Calculated properties

According to r²SCAN, GaN [P63mc] (wurtzite structure, in biaxial tension in (0001), equal strains in the plane, free along its normal) has an average in-plane true stress at 12% biaxial strain of 31.4 GPa, an average in-plane true stress at 14% biaxial strain of 32.8 GPa, an average in-plane true stress at 15% biaxial strain of 32.8 GPa, an average in-plane true stress at 15.2% biaxial strain of 32.3 GPa and an average in-plane true stress at 16% biaxial strain of 20.9 GPa.

At the GGA-PBEsol level, nickel monosilicide [Pnma] (MnP-type phase, lattice parameters b < a < c, strained equibiaxially in tension parallel to (010), stress-free along the normal) (remark: not well converged with the k-mesh, so an early peak may not be real) shows an average in-plane true stress at 0.8% biaxial strain of 0.97 GPa, an average in-plane true stress at 2% biaxial strain of 2.24 GPa, an average in-plane true stress at 2.5% biaxial strain of 2.76 GPa and an average in-plane true stress at 2.8% biaxial strain of 2.78 GPa.

At the r²SCAN level, hafnium oxide [P2_1/c] (baddeleyite, a < b < c, β = 100°, (010) biaxial loading, εxx = εyy > 0, σzz = 0 with z normal to the plane) shows an average in-plane true stress at 0.8% biaxial strain of 2.18 GPa, an average in-plane true stress at 2% biaxial strain of 5.99 GPa, an average in-plane true stress at 3% biaxial strain of 9.22 GPa and an average in-plane true stress at 4% biaxial strain of 12.2 GPa.

At the r²SCAN level, tantalum nitride [P-6m2] (structure type WC, equal biaxial tensile strain parallel to (0001), stress-free along the normal) (remark: past the first instability in r2SCAN) shows an average in-plane true stress at 16% biaxial strain of 67.0 GPa, an average in-plane true stress at 18% biaxial strain of 68.7 GPa, an average in-plane true stress at 20% biaxial strain of 69.4 GPa, an average in-plane true stress at 22% biaxial strain of 69.5 GPa, an average in-plane true stress at 24% biaxial strain of 68.8 GPa and an average in-plane true stress at 26% biaxial strain of 67.7 GPa.

According to r²SCAN, tantalum [Im-3m] (under equibiaxial tensile strain in the (111) plane, relaxed along the normal) (remark: past the first instability in r2SCAN) has an average in-plane true stress at 20% biaxial strain of 34.2 GPa, an average in-plane true stress at 22% biaxial strain of 35.1 GPa, an average in-plane true stress at 24% biaxial strain of 35.4 GPa, an average in-plane true stress at 26% biaxial strain of 35.5 GPa, an average in-plane true stress at 28% biaxial strain of 35.2 GPa and an average in-plane true stress at 30% biaxial strain of 34.6 GPa.

According to r²SCAN, iridium [Fm-3m] (under equibiaxial tensile strain in the (111) plane, relaxed along the normal) (remark: past the first instability in r2SCAN) has an average in-plane true stress at 8% biaxial strain of 39.9 GPa, an average in-plane true stress at 10% biaxial strain of 43.4 GPa, an average in-plane true stress at 12% biaxial strain of 45.0 GPa, an average in-plane true stress at 13% biaxial strain of 45.2 GPa, an average in-plane true stress at 14% biaxial strain of 45.0 GPa and an average in-plane true stress at 16% biaxial strain of 43.3 GPa.

According to GGA-PBEsol, titanium disilicide [Fddd] (C54 structure, axes b < a < c, in biaxial tension in (100), equal strains in the plane, free along its normal) (remark: past the first instability in r2SCAN) has an average in-plane true stress at 10% biaxial strain of 26.1 GPa, an average in-plane true stress at 12% biaxial strain of 27.3 GPa, an average in-plane true stress at 14% biaxial strain of 27.2 GPa and an average in-plane true stress at 16% biaxial strain of 21.1 GPa.

At the r²SCAN level, molybdenum disilicide [I4/mmm] (C11b phase, (110) equibiaxial tensile strain, relaxed along the plane normal) shows an average in-plane true stress at 0.8% biaxial strain of 4.36 GPa, an average in-plane true stress at 2% biaxial strain of 10.2 GPa, an average in-plane true stress at 4% biaxial strain of 18.1 GPa, an average in-plane true stress at 6% biaxial strain of 24.1 GPa and an average in-plane true stress at 8% biaxial strain of 28.6 GPa.

According to r²SCAN, GaAs [F-43m] (in biaxial tension in (100), equal strains in the plane, free along its normal) has an average in-plane true stress at 12% biaxial strain of 9.62 GPa, an average in-plane true stress at 14% biaxial strain of 10.4 GPa, an average in-plane true stress at 16% biaxial strain of 11.0 GPa, an average in-plane true stress at 18% biaxial strain of 11.5 GPa, an average in-plane true stress at 20% biaxial strain of 11.8 GPa and an average in-plane true stress at 21.1% biaxial strain of 11.8 GPa.

At the RPBE level, ruthenium aluminide [Pm-3m] (under equibiaxial tensile strain in the (110) plane, relaxed along the normal) shows an average in-plane true stress at 0.8% biaxial strain of 2.88 GPa, an average in-plane true stress at 2% biaxial strain of 6.76 GPa, an average in-plane true stress at 4% biaxial strain of 12.2 GPa and an average in-plane true stress at 6% biaxial strain of 16.3 GPa.

At the GGA-PBEsol level, rhodium [Fm-3m] (under equibiaxial tensile strain in the (111) plane, relaxed along the normal) (remark: past the first instability in r2SCAN) shows an average in-plane true stress at 10% biaxial strain of 34.2 GPa, an average in-plane true stress at 12% biaxial strain of 35.8 GPa, an average in-plane true stress at 14% biaxial strain of 36.3 GPa and an average in-plane true stress at 16% biaxial strain of 35.4 GPa.

At the GGA-PBEsol level, silicon nitride [P6_3/m] (beta-Si3N4 lattice, stretched by the same strain along two orthogonal axes in (11-20), thickness free to change) shows an average in-plane true stress at 0.8% biaxial strain of 3.69 GPa, an average in-plane true stress at 2% biaxial strain of 8.94 GPa, an average in-plane true stress at 4% biaxial strain of 16.9 GPa, an average in-plane true stress at 6% biaxial strain of 23.9 GPa, an average in-plane true stress at 8% biaxial strain of 29.9 GPa and an average in-plane true stress at 10% biaxial strain of 35.1 GPa.